monoclinic Cd2Pb3S2Te3 [No. 8], on the lattice of Pb3Zn2S2Te3 by DFT-PBEsol → mean nearest-neighbour (NN) spacing 2.812 Å
rhombohedral Cr6Fe7 [No. 166] by PBEsol+DMFT → largest persistent d-electron local moment in the paramagnet 0.625 μ_B, maximum instantaneous local moment of a d shell 2.234 μ_B, quasiparticle mass enhancement 1.591
zinc-blende cadmium sulphide [No. 216], +2.25% shear strain between [110] and [001] by DFT (LDA) → mh* (harmonic average over directions) 0.261 m0, elastic strain energy 1.031 meV/atom, shear stress component 0.604 GPa [experimental value: unstrained CdS (P63mc): hole mass 0.8 m_e (density-of-states)]
HfPdAs [P-62m] by DFT-PBEsol → formation energy per atom -0.85 eV per atom
GdLi2Au3 [P4/mmm] by PBEsol+U → calculated E_gap 0.00 eV
Ba2CaCu2Tl2O8 [I4/mmm], +1.6% uniaxial strain along [100] by DFT-r2SCAN → unit cell dimension c 29.88 Å, crystallographic density Dx 7.277 g/cm³, mean nearest-neighbour (NN) spacing 2.106 Å, shortest Cu nearest-neighbour distance 1.913 Å, distance from Cu to its farthest first-shell neighbor 1.954 Å, mean lateral strain ε_lat -0.470 % [experimental value: unstrained Ba2CaCu2Tl2O8 (I4/mmm): density 7.46 g/cm³; unstrained Ba2CaCu2Tl2O8 (Tl-2212, I4/mmm): a = 3.855, c = 29.31 Å (polycrystal, powder X-ray diffraction)]
Ca2TaO4 [I4/mmm] by DFT-HSE06 → V/N 13.5 Å³ per atom
tetragonal Ni3Rh5 [No. 119] by DFT-r2SCAN → net magnetization 0.71 Bohr magnetons per atom
trigonal AsGa6N2P3 [No. 156], +1.5% shear strain between [1-100] and [0001] by optPBE-vdW → calculated E_gap 0.00 eV
triclinic C4MoNb2Ta [No. 2], P-1 order by PET-MAD-S 1.6 (machine-learned potential) (remark: doubtful: the cells may differ in a second way, such as a distortion that only some of them made, so their differences needn't come from the stated change) → total energy with respect to the C2/m-ordered phase -12.77 meV/atom
HfZn3AlGa2 [P1] by DFT-HSE06 (remark: doubtful: it includes the strain energy of another functional's geometry) → formation energy per atom -0.20 eV per atom
orthorhombic silicon diselenide (SiSe2) [No. 20] by rev-vdW-DF2 → mh* (harmonic average over directions) 1.712 m0
inverse Heusler CoFe2Si [No. 216], +2% biaxial strain in the (001) plane by DFT-PBEsol → orbital contribution to the magnetic moment of the most magnetic element 0.033 μ_B, elastic strain energy 6.611 meV/atom, half-trace of the in-plane stress tensor (compression negative) 5.223 GPa
tetragonal ordered Ge0.5Si0.5O2 [No. 109], +1.5% biaxial strain in the (001) plane by DFT-PBEsol (remark: without LO-TO splitting) → top zone-centre optical mode 851 cm-1
orthorhombic Cu2Nb [No. 71] by DFT-PBEsol (remark: without LO-TO splitting) → top zone-centre optical mode 232 cm-1
monoclinic C6H6INO [No. 4] by SevenNet-l3i5+D3(BJ) (machine-learned potential) → wavenumber of the lowest-lying optical phonon at the Brillouin zone centre (negative if imaginary) 32.73 cm-1
ScCuAlSn [Pmmm] by SevenNet-l3i5 (machine-learned potential) → V/N 18.3 Å³ per atom
monoclinic Sb6ScY5 [No. 12], +0.75% biaxial strain in the (001) plane by PET-OMat-S (machine-learned potential) → V/N 29.4 Å³ per atom
tetragonal Ag2LiSe4Ta [No. 82], -1.5% uniaxial strain along [100] by DFT-PBEsol → elastic strain energy 0.433 meV/atom, stress along the uniaxial loading direction (positive for tension) -0.353 GPa
orthorhombic GePt3Si2Ti3 [No. 44] by DFT-PBEsol → V/N 16.8 Å³ per atom
trigonal Ag3In4Ni5 [No. 156] by MACE-MPA-0 (machine-learned potential) → formation energy per atom 0.04 eV per atom
hexagonal Ag2Al3Sr [No. 191] by PET-OMat-S (machine-learned potential) → V/N 20.6 Å³ per atom
orthorhombic PdTa3 [No. 65], at 8 GPa by DFT-HSE06 → shear sound speed (polycrystalline) 1.839 km s⁻¹, Debye characteristic temperature from elastic data 243.2 K
Ga5AlN2P4 [P3m1] by DFT-r2SCAN → crystallographic density Dx 4.239 g/cm³, mean nearest-neighbour (NN) spacing 2.165 Å, a 3.650 Å, unit cell dimension c 17.91 Å, ⟨d⟩ from the P site to its 4 NNs 2.302 Å